a-InGaZnO4, In atom (with a share of the trapped electrons; neighbours O at 2.09, 2.20 and 2.22 Å; nearest metal Zn at 2.91 Å; 3.87 Å from the defect) at interstitial H (charge -1; as a hydroxyl; nearest metals Zn at 2.3 Å, Ga at 2.5 Å, Zn at 2.8 Å, Ga at 2.9 Å and Ga at 3.2 Å) / r2SCAN meta-GGA (remark: a learned potential made the glass; it may ionize in a larger cell; metals trap two of the electrons, and in HSE06 such forms are almost never as stable as charge +1; includes a lasting rearrangement of the glass) / s-electron gain inside the atomic sphere vs. the same atom with no defect 0.23